Task: estimate the HSE06 result for the (110) surface of Ag2BiSbSe4 [Imma] (5.7 Å film).
Answer: surface energy per unit area 0.10 J/m²